DFT results

Within HSE06 hybrid DFT, Cl on O's site in amorphous InGaZnO4 of low density (5.53 g/cm³) (remark: a learned potential made the glass; not checked against measurements; a lower hop is often missed; one hop doesn't show how mobile it is; the sites that gave a value needn't be typical) is found to have a standard deviation over sites of the lowest single-hop barrier for Cl migration, charge +1 of 0.45 eV. interstitial H in amorphous In-Si oxide (In:Si = 5:1) was studied in DD-PBE0 (remark: a learned potential made the glass; not checked against measurements), where its std. dev. over sites of the lowest single-hop barrier for the proton to move to another O, charge +1 equals 0.30 eV. oxygen interstitial defect in amorphous In-Ga-Zn oxide of metal composition In:Ga:Zn = 1:4:1 was studied in r2SCAN meta-GGA (remark: a learned potential made the glass; not checked against measurements; it may sooner change its charge at most sites; a lower hop is often missed), where its standard deviation over sites of the lowest single-hop barrier (charge 0, the O-O bond passes to another pair of O) equals 0.26 eV. Within HSE06 (relaxed in HSE06), oxygen vacancy in amorphous Ga–Sn–Zn–O (Ga:Sn:Zn = 1:2:4) (remark: a learned potential made the glass; not checked against measurements) is found to have a site-to-site standard deviation of the minimum single-hop vacancy migration barrier, q = +2 of 0.36 eV. Within HISS, interstitial O in amorphous In-Ga-Zn oxide (In:Ga:Zn = 3:1:2) (remark: a learned potential made the glass; not checked against measurements; it may sooner change its charge at most sites; a lower hop is often missed) is found to have a standard deviation over sites of the lowest single-hop barrier (charge 0, the O-O bond passes to another pair of O) of 0.27 eV. interstitial O in amorphous In-Ga oxide (In:Ga = 3:1) was studied in HISS (remark: a learned potential made the glass; not checked against measurements; it may sooner change its charge at some sites; a lower hop is often missed), where its standard deviation over sites of the lowest single-hop barrier (charge -2, the spare oxide ion moves on) equals 0.36 eV. Within HSE06 hybrid DFT, H interstitial in an amorphous In-Y mixed oxide (In:Y = 5:1 by moles of metal) (remark: a learned potential made the glass; not checked against measurements; in r2SCAN it would probably ionise first at some sites) is found to have a σ of the lowest single-hop E_m over sites (H transfer from metal to metal, charge -1) of 0.34 eV. interstitial H in amorphous Sn-Zn oxide (Sn:Zn = 2:1) was studied in HISS (remark: a learned potential made the glass; not checked against measurements; in r2SCAN it would probably ionise first at most sites; a larger cell would probably lower r2SCAN's barrier at some sites), where its σ of the lowest single-hop E_m over sites (H transfer from metal to metal, charge -1) equals 0.42 eV. a-InGaZnO (In:Ga:Zn = 2:1:2) with one O atom replaced by Cl was studied in HSE06 hybrid DFT (remark: a learned potential made the glass; not checked against measurements; a lower hop is often missed; one hop doesn't show how mobile it is; the sites that gave a value needn't be typical), where its standard deviation over sites of the lowest single-hop barrier for Cl migration, charge +1 equals 0.53 eV. H interstitial in an amorphous In-Sn mixed oxide (In:Sn = 9:1 by moles of metal) was studied in DD-PBE0 (remark: a learned potential made the glass; not checked against measurements; in r2SCAN it would probably ionise first at some sites; a larger cell would probably lower r2SCAN's barrier at some sites), where its σ of the lowest single-hop E_m over sites (H transfer from metal to metal, charge -1) equals 0.26 eV. H interstitial in an amorphous In-Ti mixed oxide (In:Ti = 5:1 by moles of metal) was studied in DD-PBE0 (remark: a learned potential made the glass; not checked against measurements; only 6 of 18 sites gave a value), where its σ_sites of the minimum single-hop barrier for H moving from a metal to a hydroxyl, q = -1 equals 0.39 eV. Within HISS, oxygen vacancy in amorphous In–Al–Zn–O (In:Al:Zn = 3:1:2) (remark: a learned potential made the glass; not checked against measurements) is found to have a site-to-site standard deviation of the minimum single-hop vacancy migration barrier, q = +2 of 0.27 eV. Within HSE06 hybrid DFT, a-InGaZnO (In:Ga:Zn = 1:3:6) with one O atom replaced by Cl (remark: a learned potential made the glass; not checked against measurements; a lower hop is often missed; one hop doesn't show how mobile it is; the sites that gave a value needn't be typical) is found to have a standard deviation over sites of the lowest single-hop barrier for Cl migration, charge +1 of 0.90 eV.